{"compound": "gaseous SnCl4(NHMe2)", "system": "name: tetrachloro(dimethylamine)tin", "method": "binary-encounter-Bethe (BEB) theory on Hartree-Fock orbitals with an ωB97M-V threshold", "remark": "not checked against measurements", "total electron-impact ionization cross section at 12 eV [Å²]": 0.325, "total electron-impact ionization cross section at 15 eV [Å²]": 2.56, "total electron-impact ionization cross section at 20 eV [Å²]": 7.87, "total electron-impact ionization cross section at 30 eV [Å²]": 15.4, "total electron-impact ionization cross section at 50 eV [Å²]": 21.7, "total electron-impact ionization cross section at 70 eV [Å²]": 22.9}
{"compound": "O2 on Se's site in free-standing monolayer PdSe2 (pentagonal)", "method": "DFT-HSE06", "remark": "a hybrid suits the metal reservoir poorly; not checked against measurements", "formation energy when neutral (from O2 gas and solid Se) [eV]": 0.00}
{"compound": "amorphous InGaZnO4 of low density (5.24 g/cm³)", "system": "O atom (of those within 4 Å) whose 1s level changes most at an O vacancy holding one H (charge -1; with two electrons trapped on metals)", "method": "HSE06 ΔSCF on r2SCAN geometries", "remark": "not checked against measurements; a learned potential made the glass; without the cell's charged background, about 0.2 eV higher per unit of positive charge; some sites may ionize in a larger cell; some sites include a lasting rearrangement of the glass; most sites are probably less stable than at charge +1", "core-level O 1s binding-energy shift (relative to its element's mean in the defect-free film, mean over 24 sites) [eV]": -0.27, "core-level O 1s binding-energy shift (relative to its element's mean in the defect-free film, lowest of 24 sites) [eV]": -1.12, "core-level O 1s binding-energy shift (relative to its element's mean in the defect-free film, highest of 24 sites) [eV]": 0.47, "core-level O 1s binding-energy shift (relative to its element's mean in the defect-free film, mean over the 3 sites where it's bonded to 2 Ga and 1 Zn) [eV]": -0.28, "core-level O 1s binding-energy shift (relative to its element's mean in the defect-free film, mean over the 3 sites where it's bonded to 2 In and 1 Ga) [eV]": -0.19, "core-level O 1s binding-energy shift (relative to its element's mean in the defect-free film, mean over the 3 sites where it's bonded to 1 In and 2 Ga) [eV]": -0.28}
{"compound": "Y-doped t-Hf₀.₅Zr₀.₅O₂ (P42/nmc) with 6.25% cation substitution, 1.56% charge-compensating and 1.56% uncompensated O vacancies per O site", "system": "fully relaxed, single Hf₁₅Zr₁₅Y₂O₆₂ SQS", "method": "DFT-r2SCAN", "remark": "not checked against measurements; the tetragonal cell has distorted in this method", "shortest edge of the pseudocubic cell [Å]": 5.111, "middle edge of the pseudocubic cell [Å]": 5.112, "longest edge of the pseudocubic cell [Å]": 5.181}
{"compound": "otherwise H-passivated 4H-SiC(0001̄) surface with bilayer-high steps", "system": "reaction SiH2Cl2(g) → SiH2Cl* + Cl* (dissociative adsorption; SiH2Cl goes to the C atom and Cl to the Si atom) at an atom of a step's edge and a top atom bonded to it (bare Si and bare C), 2.62 nm² supercell", "method": "r2SCAN+rVV10", "length of the new Si-C bond in the product [Å]": 1.85, "length of the new Cl-Si bond in the product [Å]": 2.11}
{"compound": "diamond cubic Si", "space_group": "Fd-3m", "system": "Al on Si's site next to interstitial C, charge 0, spin 1/2, about C2v symmetry, nucleus: Si with 4 Si at 2.33 to 2.36 Å, 3.24 Å from the atom with the most spin, mean of 4 alike", "method": "DFT-HSE06", "remark": "the isotropic part lacks core polarization", "isotropic ²⁹Si hyperfine coupling a [MHz]": -34.6, "axial ²⁹Si hyperfine coupling b (A∥ = a + 2b) [MHz]": -4.37}
{"compound": "OH-terminated amorphous SiO₂ (4.1 OH nm⁻²)", "system": "reaction O-[C3H9Si]* + Ru(EtCp)(dmpd) → O-Ru(EtCp)* + [C3H9Si]dmpd (Ru(EtCp)(dmpd) = (2,4-dimethylpentadienyl)(ethylcyclopentadienyl)ruthenium) at a full inhibitor layer of (dimethylamino)trimethylsilane (bound by SiMe3(NMe2) + H* → SiC3H9* + C2H7N; 2.8 per nm²), less one molecule per cell,, 10 Pa gas pressure, 1.45 nm² cell", "method": "transition-state theory on ωB97M-V//r2SCAN+rVV10", "remark": "not checked against measurements; a higher saddle may lie on the way; from a constrained structure, not a true saddle; one patch of a glass that a learned potential made; the separated products may be too high; the slab has a lower form; with estimated vibrations", "log10 of the net rate per site in s⁻¹, ignoring competing reactions (150 °C)": -31.4, "log10 of the net rate per site in s⁻¹, ignoring competing reactions (250 °C)": -24.9, "log10 of the net rate per site in s⁻¹, ignoring competing reactions (350 °C)": -20.5}
{"compound": "gaseous CH⁺", "system": "singlet, cation of: methylidyne", "method": "ωB97X-D3(BJ)", "zero-point energy [eV]": 0.176, "harmonic wavenumber [cm-1]": 2841}
{"compound": "a-GaZnO (Ga:Zn = 1:5)", "system": "Zn atom (bonded to 4 O; 2.41 Å from the defect) at interstitial H (charge -1; as a hydroxyl; nearest metals Zn at 2.4 Å, Zn at 2.4 Å, Zn at 2.4 Å, Ga at 2.9 Å and Zn at 2.9 Å)", "method": "HSE06 on r2SCAN geometries", "remark": "such values missed their lab check; a learned potential made the glass; metals trap two of the electrons, and in HSE06 such forms are almost never as stable as charge +1; the sign means little, as η is near 1", "quadrupole coupling C_Q of ⁶⁷Zn [MHz]": -25.6}
{"compound": "CCHCC/W(110) adsorption system", "method": "rev-vdW-DF2", "remark": "this method missed its lab check", "formation energy (against CH4(g) and H2(g)) [eV]": 3.29}
{"compound": "polar o-phase (Pca21) HfO₂(001) with IrAl(110) top and bottom contacts shorted together", "system": "thickness 8 cation planes, CsCl-structured IrAl strained in plane to the ferroelectric, atomically sharp interfaces, monodomain, polarization with respect to the cubic fluorite phase", "method": "PBEsol with a finer k-mesh on r2SCAN+rVV10 geometries", "remark": "the same calculation in r2SCAN+rVV10 missed its lab check; sensitive to the k-mesh; includes any change in the interface's bonding", "change in the electron barrier on polarization switching (pointing away from the electrode minus toward it) [eV]": 0.06}
{"compound": "H impurity replacing O at the 180° DW on (010) in the polar o-phase (Pca2_1) of HfO₂", "system": "Pbca-like wall, tetragonal mode reversed, polar layers in registry, charge state +1, defect at (0.25, 0.75, 0.25) in the nonpolar parent cell, 3-fold coordinated O site, one defect per 53 Å² of wall, wall motion with O passing through the cation plane", "method": "r2SCAN on r2SCAN+rVV10 geometries", "remark": "not checked against measurements", "barrier for the same area of wall without the defect [eV]": 0.856}
{"compound": "pristine (100) face of TiN", "system": "ordered monolayer of the thiol C11H24S (R-SH → RS* + ½ H2, R = undecyl), surface density 3.74 molecules per nm², 1 in each cell", "method": "r2SCAN+rVV10 on rev-vdW-DF2 geometries", "remark": "not checked against measurements", "reaction energy per molecule (from the uncoated surface and the gas, negative if favourable) [eV]": -2.19, "work function of the uncoated surface [eV]": 2.80}
{"compound": "bare Cu(111)", "system": "ordered monolayer of the phosphonic acid C11H26NO3P (R-PO(OH)2 → RPO3H* + ½ H2, R = 11-aminoundecyl), 5.21 molecules per nm², 2 per cell", "method": "rev-vdW-DF2", "remark": "this kind of calculation missed its lab check; such changes were mostly too negative", "change in work function on coating [eV]": -0.94}
{"compound": "bare α-Al2O3(0001)", "system": "surface O atom (bonded to 5 Al; 2.2 Å below the adsorbate-free surface's top heavy atom; one of 2 alike) beside reacted CF3COOH (split into C2F3O2 (on Al) and H (on O)), coverage 0.73 per nm²", "method": "r2SCAN+rVV10", "remark": "other products may be lower", "shortest bond length O-Al [Å]": 1.88, "longest bond length O-Al [Å]": 2.09}
{"compound": "an In vacancy with added H near the interface of amorphous Al2O3 on amorphous In3GaZn2O8", "system": "2.3 Å into the amorphous In3GaZn2O8 from interface 1", "method": "DFT-HSE06", "remark": "one site in one model; the glass itself may hold the carrier; the passivant doesn't stay bonded at the defect; the defect moves or rebonds away from this site; includes a wider rearrangement of the stack; its depth differs with its charge; this method missed its lab check", "transition level above valence band of amorphous In3GaZn2O8 (+3/+2) [eV]": 0.31}
{"compound": "transition state of the gas-phase abstraction Ru(cymene)(tmm) + H → Ru(cyclo[C(C(CH3)2)CHCHC(CH3)CHCH])(tmm) + H2", "system": "doublet path; cymene: p-cymene, tmm: trimethylenemethane", "method": "ωB97X-D3(BJ)", "C-H distance (breaking bond) [Å]": 1.28, "C-H Mayer bond order (breaking bond)": 0.54, "H-H distance (forming bond) [Å]": 1.01, "H-H Mayer bond order (forming bond)": 0.42}
{"compound": "reaction Ru(cymene)(tmm)* + O* → Ru(cymene)* + CH2C(CH2)CH2O* on Ru(0001)", "system": "cymene: p-cymene, tmm: trimethylenemethane", "method": "harmonic transition-state theory on rev-vdW-DF2", "remark": "this method missed its lab check on barriers; the path may rise further; only an estimate, as no saddle converged", "log10 of the forward rate constant in s⁻¹ (200 °C, per site at unit coverages)": 1.1, "log10 of the forward rate constant in s⁻¹ (300 °C, per site at unit coverages)": 3.3, "log10 of the forward rate constant in s⁻¹ (400 °C, per site at unit coverages)": 4.8, "log10 of the backward rate constant in s⁻¹ (300 °C, per site at unit coverages)": -12.2}
{"compound": "gas-phase silyl group transfer between BCl₃ and Si₂H₆ producing BCl₂SiH₃ and SiH₃Cl", "method": "CCSD(T)//ωB97X-D3(BJ)", "remark": "not checked against measurements", "activation enthalpy at 298 K (from separated reactants, singlet path) [kJ/mol]": 164.8}
{"compound": "Si-terminated PtSi(011) slab (axes b < a < c) carrying adsorbed PtF₆", "method": "detailed balance with unit sticking on RPBE//rev-vdW-DF2", "remark": "the same calculation in rev-vdW-DF2 missed its lab check on binding energies; some starts fell apart, so it may be short-lived", "log10 of the desorption rate constant in s⁻¹ (200 °C)": -41.7, "log10 of the desorption rate constant in s⁻¹ (300 °C)": -31.6, "log10 of the desorption rate constant in s⁻¹ (400 °C)": -24.5}
{"compound": "Na3B20", "space_group": "Cmmm", "system": "r2SCAN structure, axes c < a < b", "method": "r2SCAN + Boltzmann transport with a constant mean free path", "remark": "this method missed its lab check; a component's sign depends on the scattering that is assumed; so anisotropic that a polycrystal's value can lie far from the mean", "ordinary weak-field Hall coefficient at 295 K (negative if electron-like) (field along a) [×10⁻¹⁰ m³/C]": 35.0, "ordinary weak-field Hall coefficient at 295 K (negative if electron-like) (field along b) [×10⁻¹⁰ m³/C]": 9.71, "ordinary weak-field Hall coefficient at 295 K (negative if electron-like) (field along c) [×10⁻¹⁰ m³/C]": -1.19, "ordinary weak-field Hall coefficient at 295 K (negative if electron-like) (averaged over directions) [×10⁻¹⁰ m³/C]": 14.5}
{"compound": "an extra Mg atom in amorphous SiBCN with 8% H", "system": "charge +2, mean over cells' lowest sites", "method": "DFT-r2SCAN", "remark": "this method missed its lab check; the glass is a bond-switching model; the guest binds to a flaw of the glass in some cells", "distance from Mg to its nearest atom [Å]": 2.07}
{"compound": "wurtzite AlN", "space_group": "P6₃mc, No. 186", "system": "Gaᵢ, at the global minimum of its migration energy profile", "method": "DFT-HSE06", "remark": "a rival form or path lies close; not checked against measurements", "lowest principal value of the elastic dipole (positive if it expands the crystal) (charge +1, Fermi level at the valence band top) [eV]": 8.8, "middle principal value of the elastic dipole (positive if it expands the crystal) (charge +1, Fermi level at the valence band top) [eV]": 17.5, "highest principal value of the elastic dipole (positive if it expands the crystal) (charge +1, Fermi level at the valence band top) [eV]": 39.3}
{"compound": "neutral Kr atom interacting with a neutral Pb atom in vacuum", "system": "collision: head-on, energy: CM frame, electronic state: lowest found", "method": "scalar-relativistic MP2", "remark": "not checked against measurements; lacks spin-orbit coupling, which matters here", "distance of closest approach (at 1 eV) [Å]": 2.484, "distance of closest approach (at 3 eV) [Å]": 2.214, "distance of closest approach (at 10 eV) [Å]": 1.885, "distance of closest approach (at 30 eV) [Å]": 1.575, "distance of closest approach (at 100 eV) [Å]": 1.245}